First-principles data

Mo3 Rb1 Te3 (P6$_{3}$/m, hexagonal), cesium dopant on a rubidium site ($\mathrm{Cs_{Rb}}$), 1 of 4 replaced
functional: PBEsol
length of lattice vector a: 9.900 angstrom
cell parameter along the c axis: 4.570 angstrom
average of the 9 shortest interatomic distances from the doping site: 3.760 angstrom
volumetric strain based on volume per atom: 1.504 %

Al1 Ga2 O6 Sc1 (Cm, monoclinic)
functional: PBEsol
remark: doubtful
reciprocal of the direction-averaged inverse hole effective mass: 2.326 mₑ

Nb4 S8 V1 (P6$_{3}$/mmc, hexagonal)
functional: PBEsol
length of lattice vector a: 6.583 angstrom
cell parameter along the c axis: 11.99 angstrom

L12 Zr$_{3}$Al
functional: PBEsol
length of lattice vector a: 4.328 angstrom
crystal density: 6.159 g/cm³
mean distance to the closest neighbouring atom: 3.060 angstrom
minimum atomic pair distance r$_{min}$: 3.060 angstrom
experimental value: a = 4.381 Å (L1_2), density 5.971 g/cm³ (X-ray density)

Hf3ZrO8 (P-42m), neutral Zr-on-Hf antisite (site 2 of 2), 24-atom cell, from the pure elements
functional: SevenNet-0+D3(BJ) (machine-learned potential)
E$_{f}$: 0.64 eV

Cd4ZnS3Se2 (Cm), As substituting for S (site 1 of 3), 1 in 9
functional: r²SCAN
length of lattice vector a: 7.183 angstrom
b: 4.150 angstrom
cell parameter along the c axis: 17.44 angstrom
average of the 4 shortest interatomic distances from the doping site: 2.586 angstrom
volumetric strain based on volume per atom: 0.681 %

NaTl-type LiZn (1 1 1) surface, thickness t = 7.0 Å
functional: PBEsol
remark: doubtful
mean density of states in a window of roughly ±0.2 eV centred on E$_{F}$: 0.487 states/eV per atom

Nb2 Zr1 (Fmmm, orthorhombic)
functional: ADP (force field)
remark: doubtful: it relaxed to a cell whose proportions differ from the given one's by over 8%
V/N: 19.4 Å³/atom

cadmium pyrotantalate (Fd-3m, cubic), neutral tantalum vacancy defect ($\mathrm{v_{Ta}}$), 44-site supercell, all Δμ = 0 relative to the elemental phases
functional: SevenNet-l3i5 (machine-learned potential)
E$_{f}$: 16.86 eV

Ge1 Ni1 Pd1 Si1 (1 0 0) surface (Pmn2$_{1}$, orthorhombic), thickness t = 10.3 Å
functional: r²SCAN
E$_{surf}$: 1.47 J/m2

CdHgSSe (R3m), (11-20) surface, 4.3 Å film
functional: HSE06
electron affinity (EA): 3.87 eV

IrCo3 (P-6m2), Mn substituting for Ir, 25% Mn
functional: PBE
mean density of states in a window of roughly ±0.4 eV centred on E$_{F}$: 1.211 states/eV per atom
spin polarization near E$_{F}$: -8.58 %
total spin magnetic moment of the cell: 20.47 μ_B
maximum site-projected spin moment: 2.213 μ_B

Bi1 S3 Sb3 Te3 (Cm, monoclinic), 2D sheet, 1 layer thick
functional: HSE06@PBE
calculated smallest valence-to-conduction band gap at the same k-point: 1.432 eV

ordered LaMg$_{3.5}$Cd$_{0.5}$ (C222, orthorhombic)
functional: PBEsol
remark: doubtful: the cell and its end members may not have kept one structure
enthalpy of mixing ΔH$_{mix}$ from the I4/mmm end members LaCd$_{4}$ and LaMg$_{4}$: -10.20 meV per atom

Cs3HF2 (Immm), (001) surface, 12.8 Å film
functional: HSE06@PBE
electron affinity (EA): 0.64 eV

rhombohedral indium oxide
functional: PBE
length of lattice vector a: 5.575 angstrom
cell parameter along the c axis: 14.76 angstrom
experimental value: a = 5.49, c = 14.52 Å (corundum type)

Bi2Te3 (R-3m), neutral Te vacancy (6-fold site), under -2.25% of biaxial strain in the (0001) plane, 35-atom cell, Bi-rich
functional: PBE+D3(BJ)
E$_{f}$: 1.52 eV

Ba1 Hg1 (1 1 0) surface (Pm-3m, cubic), thickness t = 8.7 Å
functional: PBE
remark: doubtful: it includes the strain energy of another functional's geometry
E$_{surf}$: 0.40 J/m2

matlockite-type BaFI (1 0 0) surface (P4/nmm, tetragonal), thickness t = 6.9 Å
functional: PBE
electron affinity (EA): 0.94 eV

Ge5Si9 (R3m)
functional: PBE
calculated widest gap in the density of states around E$_{F}$: 0.412 eV
calculated HOMO-LUMO energy gap ΔE$_{HL}$: 0.412 eV

Si4 Ti1 V1 (Amm2, orthorhombic)
functional: PBEsol
mean density of states in a window of roughly ±0.2 eV centred on E$_{F}$: 0.529 states/eV per atom

Ba2 O9 Sr1 Ti3 (Pmm2, orthorhombic)
functional: PBE
length of lattice vector a: 3.964 angstrom
b: 11.89 angstrom
cell parameter along the c axis: 4.135 angstrom

ordered W$_{0.75}$Mo$_{0.25}$O$_{3}$ (P4, tetragonal), niobium dopant on a tungsten site ($\mathrm{Nb_{W}}$) (site 3 of 3), 1 of 6 replaced
functional: PBE
length of lattice vector a: 5.370 angstrom
cell parameter along the c axis: 8.076 angstrom
average of the 5 shortest interatomic distances from the doping site: 1.934 angstrom
volumetric strain based on volume per atom: 2.638 %

Cu2 S2 Sr1 (I4/mmm, tetragonal), nitrogen dopant on a sulfur site ($\mathrm{N_{S}}$), 1 of 10 replaced
functional: PBEsol
length of lattice vector a: 3.734 angstrom
cell parameter along the c axis: 12.03 angstrom
average of the 4 shortest interatomic distances from the doping site: 2.007 angstrom
volumetric strain based on volume per atom: -2.160 %

InAl2P3 (P3m1)
functional: PBEsol
remark: doubtful: it includes the strain energy of another functional's geometry
formation energy: 0.10 eV atom⁻¹

C1 Si2 (1 0 0) surface (Imma, orthorhombic), thickness t = 7.7 Å
functional: PBE
remark: doubtful: it includes the strain energy of another functional's geometry
E$_{surf}$: 1.07 J/m2

ordered SrZr$_{0.5}$Ti$_{0.5}$O$_{3}$ (Fm-3m, cubic)
functional: GW (G₀W₀@PBE)
calculated bandgap: 4.10 eV

fluorite-type PtAl2 (Fm-3m), (111) surface, 13.6 Å film
functional: r²SCAN
vacuum work function: 4.23 eV

Mo1 N4 Ta1 W2 (P3m1, trigonal), neutral antisite tungsten on the molybdenum sublattice ($\mathrm{W_{Mo}}$), 32-site supercell, all Δμ = 0 relative to the elemental phases
functional: r2SCAN+SOC
remark: doubtful: it includes the strain energy of another functional's geometry
E$_{f}$: 0.28 eV

Bi1 Fe2 O6 Sc1 (R3, rhombohedral), neutral bismuth vacancy defect ($\mathrm{v_{Bi}}$), 40-site supercell, all Δμ = 0 relative to the elemental phases
functional: PBE
E$_{f}$: 2.72 eV

Mo1 Nb2 W2 (Cm, monoclinic), zirconium dopant on a niobium site ($\mathrm{Zr_{Nb}}$) (8-fold site), x_Zr = 10%
functional: r²SCAN
mean density of states in a window of roughly ±0.4 eV centred on E$_{F}$: 0.567 states/eV per atom

CdI2-type germanium diiodide, 2D sheet, 1 layer thick
functional: r2SCAN+rVV10
cleavage energy E$_{cl}$: 0.21 J/m2